Simulation summary

When the band of the antisymmetric C-H stretch of CH3 bonded to C (2 modes per cell) at the reacting site after the step O-H* + Si(nPr)(OMe)3 → O-Si(nPr)(OMe)2* + MeOH on α-cristobalite SiO2(101) with 4.9 single silanols per nm² (1.6 nm² cell) is calculated with rev-vdW-DF2 (remark: the product may have lower forms), the average length of the stretching bonds is 1.103 Å.
We ran PBEsol on HSE06 geometries on a vacancy of In next to interstitial H in InGaZnO4 in P2/m (Ga and Zn ordered in rows, charge -1, spin 1/2, on the In site with 6 O at a mean 2.19 Å, about Cs symmetry, nucleus: Ga with 5 O at 1.87 to 2.20 Å, 4.63 Å from the atom with the most spin, mean of 2 alike) and found that its nuclear quadrupole coupling constant (NQCC) of gallium-69 is -8.82 MHz and its integrated spin magnetization in the atom's Voronoi volume is 0.000 electrons.
We ran HISS on interstitial N2 in amorphous In-Zn-O (In:Zn = 5:1) (at a site beside a void where it rests at charge 0 as an N2 molecule, with N bonded to In at 2.63 Å, and N bonded to In at 2.62 Å, Fermi level at the conduction band minimum, against N2 gas) (remark: a learned potential made the glass; not checked against measurements; without dispersion; one site in one model) and found that its E_f (q = 0) is 1.77 eV.
When the gas-phase ion-pair formation e⁻ + SnF4(NMe3) → SnF3(NMe3)⁺ + F⁻ + e⁻ is calculated with PBE0-D3(BJ)//ωB97X-D3(BJ) (remark: not checked against measurements), the thermodynamic energy threshold E_thr at 0 K is 8.61 eV.
When Ca and Ti co-doped wurtzite AlN (16.7% and 16.7% of cation sites, respectively) (stress-free, Al32Ca8Ti8N48 SQS supercell, one configuration) is calculated with HSE (remark: the same calculation in r2SCAN+rVV10 missed its lab check), the ε∞,⊥ is 4.87 and the out-of-plane optical dielectric constant (parallel to c) is 5.03.
When MgCuAl2 in Cmcm (structure optimized with r2SCAN, axes chosen so that b > c > a) is calculated with HSE06 + Boltzmann transport with a constant relaxation time (remark: the same calculation in r2SCAN missed its lab check on Hall coefficients for a constant mean free path), the ordinary low-field Hall coefficient RH for B ∥ a at 295 K (negative for electrons) is 1.02 ×10⁻¹⁰ m³/C, the 295 K ordinary Hall coeff. (low field, B along b, − for electrons, + for holes) is 1.75 ×10⁻¹⁰ m³/C, the initial slope dρ_H/dB of the ordinary Hall resistivity at 295 K for B ∥ c (negative if electron-like) is 2.39 ×10⁻¹⁰ m³/C and the 295 K ordinary Hall coeff. (low field, avg. over directions, − for electrons, + for holes) is 1.72 ×10⁻¹⁰ m³/C.
We ran PBEsol ΔSCF on r2SCAN geometries on a Zr atom (bonded to 7 O at 2.12 to 2.38 Å; 3.3 Å into the monoclinic ZrO2(010) from the electrode's outer plane) in a stack of monoclinic ZrO2(010) between TiN(001) electrodes with 5.5 more O per nm² (remark: atoms' shifts narrowly missed their lab check; one small model of the interface; a final state screened by an electron from the metal, up to 1 eV under the poorly screened one; the shift's zero is unsure by a few tenths of an eV) and found that its Zr 3d core-level shift with respect to the mean binding energy 3–5.5 Å from the metal in m-ZrO2(010) is 0.07 eV, its initial-state (IS) core-level shift ΔEIS of Zr 3d, with the mean binding energy 3 to 5.5 Å away from the metal in monoclinic ZrO2(010) taken as zero is 0.30 eV and its final-state contribution to the Zr 3d core-level shift relative to the mean line 3 to 5.5 Å from the metal in monoclinic ZrO2(010) is -0.23 eV.
When an adatom of H on free-standing monolayer WS2 (2H) under 2% biaxial tension is calculated with HSE (remark: such sites, shapes and spins missed their lab check), the N_↑ − N_↓ (q = +1) is 0.0 μ_B, the nearest-neighbor distance of the H atom (to S) in the +1 charge state is 1.35 Å, the h_H above the outer atomic plane (q = +1) is 1.24 Å, the Bader net charge on hydrogen in charge state +1 is 0.10 e, the N_↑ − N_↓ (q = 0) is 1 μ_B and the nearest-neighbor distance of the H atom (to S) in the 0 charge state is 1.39 Å.
We ran harmonic transition-state theory on RPBE//rev-vdW-DF2 on the reaction Ru(C2H5)Cp(CO)2* + H* → Ru(C2H5)(CO)2* + CpH* on Ru(10-15) (remark: only an estimate, as no saddle converged) and found that its lg(kf/s⁻¹) at 200 °C, site-normalised, unit coverages is 0.3, its lg(kf/s⁻¹) at 300 °C, site-normalised, unit coverages is 2.7, its lg(kf/s⁻¹) at 400 °C, site-normalised, unit coverages is 4.4 and its log10 kb (s⁻¹ per site, unit coverages) at 300 °C is -12.5.
We ran r²SCAN on the 30° Shockley partial dislocation in cadmium telluride (CdTe) in F-43m (1/6⟨112⟩(111) slip system, line along ⟨110⟩, most stable core structure found, dipole array with a core–core distance of 22 Å) (remark: not checked against measurements) and found that its mean core energy of the Cd and Te cores for a core radius of one Burgers vector is 0.098 eV/Å, its average line energy of the Cd- and Te-terminated dislocation cores, sum of core, elastic strain and fault terms is 0.202 eV/Å, its prelogarithmic energy factor is 0.054 eV/Å and its average excess volume per unit length of the Cd-core and Te-core dislocations is 1.3 Å³/Å.
When the reaction Si-O + NH3 → Si-NH2 + H-O of one molecule with one Si-O bond in OSG network (SiCOH) of composition Si32C16O48H32 whose bridging units are 25% CH2 (for one representative 1.62 Å Si–O bond, attacked Si coordinated by 4 O, leaving O by 2 Si, Si–O–Si angle 136°) is calculated with r2SCAN on r2SCAN+rVV10 geometries (remark: not checked against measurements; the glass is a bond-switching model), the energy of the pre-reaction complex relative to the gas-phase molecule and the bare glass is 0.06 eV.
When Si-Sn bond breaking by F⁻(aq) in SiGeSn modeled as a SiF3-SnH3 cluster (3 additional explicit water molecules, 1 M etchant, associative mechanism) is calculated with ωB97M-V/SMD//B3LYP-D4 (remark: this method missed its lab check; no saddle was found, so a constrained structure stands in for it), the electronic energy of transition state 1 (silicon–fluorine bond formation) referenced to the infinitely separated reactants is -28.9 kJ mol⁻¹.